{"compound": "iodine (I)", "space_group": "P2/c", "system": "neutral single vacancy (site 2 of 2), 32-atom cell", "method": "HSE06+D3(BJ)", "total magnetization of the cell [Bohr magnetons]": 1, "maximum local spin moment [Bohr magnetons]": 0.197}
{"compound": "ordered In0.25Ga0.75Te0.25Se0.75", "space_group": "P3m1", "system": "neutral In antisite on the Te site, 32-atom cell", "method": "r²SCAN+D3(BJ)-ATM", "remark": "doubtful: the moment doesn't fit the electron count, so bands are partly filled on this k-mesh", "total magnetization of the cell [Bohr magnetons]": 0.778, "maximum local spin moment [Bohr magnetons]": 0.115}
{"compound": "Ca3NbN3", "space_group": "Cmcm", "system": "neutral Ca vacancy (5-fold site), 28-atom cell", "method": "r²SCAN+D3(BJ)", "remark": "doubtful: the moment doesn't fit the electron count, so bands are partly filled on this k-mesh", "total magnetization of the cell [Bohr magnetons]": 0.667, "maximum local spin moment [Bohr magnetons]": 0.103}
{"compound": "AlGaNP", "space_group": "Pmn2_1", "system": "Mn dopant on an Al site, 25% Mn", "method": "LDA", "remark": "doubtful: the moment doesn't fit the electron count, so bands are partly filled on this k-mesh", "total magnetization of the cell [Bohr magnetons]": 3.594, "maximum local spin moment [Bohr magnetons]": 3.036}
{"compound": "AgRuF6", "space_group": "P-31c", "system": "O dopant on a F site, 8.33% O", "method": "r²SCAN0", "total magnetization of the cell [Bohr magnetons]": 3, "maximum local spin moment [Bohr magnetons]": 2.336}
{"compound": "CoAuO2", "space_group": "P6_3/mmc", "system": "neutral Co antisite on the Au site, 32-atom cell", "method": "PBEsol", "remark": "doubtful: the moment doesn't fit the electron count, so bands are partly filled on this k-mesh", "total magnetization of the cell [Bohr magnetons]": 2.157, "maximum local spin moment [Bohr magnetons]": 1.774}
{"compound": "lanthanum phosphate (LaPO4)", "space_group": "P2_1/c", "system": "Cl dopant on an O site (site 2 of 4), 1 in 16", "method": "r2SCAN", "remark": "doubtful: it relaxed to a cell whose proportions differ from the given one's by over 8%", "total magnetization of the cell [Bohr magnetons]": 1, "maximum local spin moment [Bohr magnetons]": 0.159}
{"compound": "V2O5", "space_group": "Cc", "system": "neutral O vacancy (site 5 of 5), 28-atom cell", "method": "SCAN+rVV10", "total magnetization of the cell [Bohr magnetons]": 2, "maximum local spin moment [Bohr magnetons]": 0.891}
{"compound": "Cu3K2Se4O12", "space_group": "P-1", "system": "F dopant on an O site (site 5 of 6), 1 in 24", "method": "r²SCAN+D3(BJ)", "total magnetization of the cell [Bohr magnetons]": 5, "maximum local spin moment [Bohr magnetons]": 0.699}
{"compound": "CrVO4-type InPO4", "space_group": "Cmcm", "system": "Pb substituting for In, 1 in 8", "method": "r²SCAN+rVV10", "total magnetization of the cell [Bohr magnetons]": 1, "maximum local spin moment [Bohr magnetons]": 0.220}
{"compound": "Fe4Bi2SO8", "space_group": "Pm", "system": "middle pair", "method": "r²SCAN+rVV10", "remark": "not the ground state", "total magnetization of the cell [Bohr magnetons]": 40, "maximum local spin moment [Bohr magnetons]": 4.075}
{"compound": "cesium diuranate (Cs2U2O7)", "space_group": "C2/m", "system": "neutral vacancy on the O sublattice (4-fold site), 33-atom cell", "method": "AM05+U", "total magnetization of the cell [Bohr magnetons]": 2, "maximum local spin moment [Bohr magnetons]": 1.126}
{"compound": "BaP2O4H4", "space_group": "Ccce", "system": "neutral H vacancy, 44-atom cell", "method": "BEEF-vdW", "total magnetization of the cell [Bohr magnetons]": 1, "maximum local spin moment [Bohr magnetons]": 0.249}
{"compound": "alpha-cristobalite GeO2", "space_group": "P41212", "system": "Sc substituting for Ge, 1 in 8", "method": "PBEsol", "total magnetization of the cell [Bohr magnetons]": 1}
{"compound": "AgCoMo6", "space_group": "Pm-3", "system": "Pt dopant on an Ag site, 1 in 4", "method": "PBEsol", "remark": "doubtful", "total magnetization of the cell [Bohr magnetons]": 4.818}
{"compound": "KAgZrF6", "space_group": "P312", "system": "neutral Ag interstitial, 27-atom cell", "method": "PBEsol", "total magnetization of the cell [Bohr magnetons]": 0.999, "maximum local spin moment [Bohr magnetons]": 0.096}